[HSE06 on r2SCAN geometries] underdense amorphous InGaZnO4 of density 5.53 g/cm³, In atom (neighbours O at 2.08, 2.12, 2.13, 2.15 and 2.25 Å; nearest metal Zn at 2.95 Å; 6.61 Å from the defect) at an O vacancy holding one H (charge 0; as H on metal; the missing O was bonded to 1 In, 1 Ga and 1 Zn; nearest metals Zn at 1.8 Å, In at 2.4 Å, Ga at 2.8 Å, In at 3.2 Å and Zn at 3.4 Å) (remark: a learned potential made the glass; it may ionize in a larger cell; this form is never the stable one in HSE06): site-projected s spin magnetisation (PAW sphere) = 0.001 electrons, on-site p spin magnetisation within the PAW radius = 0.000 electrons, d-orbital spin population in the atom's PAW sphere = 0.000 electrons
[rev-vdW-DF2//r2SCAN+rVV10] crystalline NiCl2 (R-3m), etch reaction NiCl2(s) + 2 CH3CN(g) → NiCl2(CH3CN)2(g) (remark: only r2SCAN+rVV10 has a lab check's verdict; another spin state is close in energy): net reaction energy per atom removed = 0.71 eV
[HSE06 ΔSCF] amorphous HfO2/amorphous SiO2 heterostructure, Si atom (bonded to 4 O at 1.58 to 1.71 Å; 2.3 Å from the defect's centre; 0.9 Å into the amorphous SiO2 from the interface) at interstitial H (charge +1; 1.7 Å into the amorphous SiO2 from the interface) in a stack (remark: atoms' shifts narrowly missed their lab check; one small model of the interface; the frozen core made Si's shifts 12% too large in test molecules): core-level shift (CLS) of Si 2p from its mean binding energy inside the pristine (defect-free) amorphous SiO2 = 0.01 eV
[DFT (PBEsol)] cubic Mo (Im-3m), Sn on Mo's site at the 1/2⟨111⟩ screw dislocation, Burgers vector 1/2⟨111⟩, line along ⟨111⟩, one defect per 8.1 Å of line: d_NN(Sn) in the bulk = 2.77 angstrom, Löwdin charge of Sn in the bulk = -0.36 e
[B2GP-PLYP-D3(BJ)//ωB97X-D3(BJ)] gas-phase dissociation Cu(OiPr) → Cu + OiPr (remark: not checked against measurements): ΔE_diss(0 K) = 2.69 eV
[PBE0-D3(BJ)] gas-phase reaction GaH2(NMe2) → GaH + HNMe2 (remark: not checked against measurements): H_TS − H_reactants at 298 K, single step = 237.7 kJ/mol, entropy of activation at 298 K and 1 bar (one step) = 14 J/(mol K)
[ωB97M-V//PBE0-D3(BJ)] gas-phase reaction WOF4 + H2 → W(O)HF3 + HF (remark: not checked against measurements): ΔH‡ (298 K), one step, relative to separated reactants = 163.7 kJ/mol, ΔG‡ (298 K, 1 bar), one step, relative to separated reactants = 196 kJ/mol, ΔG‡ (500 K, 1 bar), one step, relative to separated reactants = 220 kJ/mol, ΔG‡ (700 K, 1 bar), one step, relative to separated reactants = 244 kJ/mol
[HISS] α-quartz SiO2, As-H pair (As(Si)–H(i)), net spin 1 μB at charge +1 and 0 μB at charge 0, in a metastable form at charge 0 (remark: one charge is never the lowest (negative U); such barriers missed their lab check, and real ones can be far lower): ΔE_b for hole capture, q = 0 (classical, from potential energy curves along the configuration coordinate) = 0.28 eV, hole capture barrier from Marcus theory (initial charge state 0) = 0.11 eV